First-principles data

YCsSTe in R3m, rhombohedral by GGA-PBEsol => lowest zone-centre optic mode frequency (negative when imaginary) 55.97 1/cm, mean high-frequency relative permittivity 6.403, polarization-averaged long-wavelength refractive index 2.530, birefringence Δn (n_e − n_o) -0.328
Ni₇Mn in Fm-3m, cubic, -2.25% biaxial strain in the (001) plane by r²SCAN => DOS within ~0.2 eV of E_F 0.891 states/eV per atom, spin polarization near the Fermi level -68.37 %, largest atomic spin magnetic moment 3.534 μ_B, E_strained − E_unstrained 9.784 meV atom⁻¹, mean in-plane normal stress in the tension-positive convention -6.986 GPa
Pt₃Ti₃GeSi₂ in Imm2, orthorhombic by HSE12s => B_0 186 GPa
Mg2TiGeO6 in C2/m by SevenNet-l3i5 (machine-learned potential) => Hill-averaged shear modulus G_H 53.08 GPa, Hill-averaged Young's modulus 142.9 GPa, Voigt-Reuss-Hill Poisson ratio ν_VRH 0.346, longitudinal acoustic velocity (polycrystalline average) 7.061 km s⁻¹, S-wave velocity of the polycrystalline material 3.427 km s⁻¹, Debye temperature derived from elastic moduli 536.8 K